Computed values

Within r2SCAN+U shifted to the HSE06 gap, Mn2FeCr3O8 [R-3m] is found to have a long-wavelength refractive index of 2.16, an electronic part of the relative permittivity (ε_el) of 4.67, a RI at 589 nm of 2.25, a long-wavelength birefringence of 0.030, a Δn at 589 nm of 0.045 and an Abbe's number of 15.

GeNTe [Cm] was studied in r2SCAN+rVV10, where its C46 equals -0.1 GPa.

Within r2SCAN+U, MoP4O12 [P-1, no. 2] is found to have a main component V_zz of the EFG tensor at Mo of -11.5 ×10²¹ V/m², an EFG asymmetry parameter η at the Mo site of 0.73, a Mo quadrupolar coupling magnitude of 6.10 MHz and a highest NQR transition frequency for Mo of 1.69 MHz.

NiPt [P1] was studied in r2SCAN, where its volume equals 13.3 Å3/atom.

Within r2SCAN, the Mössbauer signal from 119Sn nuclei in Fe3Sn [Pm-3m, no. 221] is found to have a Sn isomer shift relative to CaSnO3 or SnO2 of 1.43 mm/s and a Sn quadrupole splitting of 0.00 mm/s.

La2Ir3Ge5 [Ibam, no. 72] was studied in r2SCAN, where its mean atoms-in-molecules (AIM) basin volume for La equals 20.4 Å3, its mean atoms-in-molecules (AIM) basin volume for Ir equals 22.2 Å3 and its mean atoms-in-molecules (AIM) basin volume for Ge equals 16.4 Å3.

Within r2SCAN, MgNbVO6 [P42nm] is found to have a volume of 10.7 Å3/atom.

Within r2SCAN, TiMn6Si6 [P6/mmm, no. 191] is found to have a Mn quadrupolar coupling magnitude of 53.8 MHz and a highest NQR transition frequency for Mn of 15.8 MHz.

Within r2SCAN, Ba2Sc2(B2O5)(BO3)2 [C2/c, no. 15] is found to have a B/G ratio of 2.62, a compressional wave velocity of 6.06 km/s, a transverse elastic wave velocity v_t of 3.05 km/s, a Debye sound velocity v_D of 3.42 km/s, a Debye temperature (Θ_D) of 440 K and a κ_L,min of 1.3 W/(m K).

Ag4MnGe2S7 [Cc, no. 9] was studied in r2SCAN, where its conduction-band density-of-states effective mass equals 0.25 m_e, its effective DOS N_c (T = 300 K) equals 3.1e+18 cm^-3, its separation between the lowest conduction band and the next one of the same spin equals 0.41 eV, its hole mass equals 2.7 m_e, its hole DOS effective mass equals 2.9 m_e and its effective DOS N_v (T = 300 K) equals 1.2e+20 cm^-3.

Within r2SCAN+rVV10, CuMgIn2Te4 [I-42m] is found to have a density of electronic states at ε_F of 0.37 per eV per atom.

KSeO3F [P-3m1] was studied in r2SCAN, where its mean atoms-in-molecules (AIM) basin volume for K equals 20.4 Å3, its mean atoms-in-molecules (AIM) basin volume for Se equals 9.0 Å3, its mean atoms-in-molecules (AIM) basin volume for O equals 19.6 Å3 and its mean atoms-in-molecules (AIM) basin volume for F equals 18.4 Å3.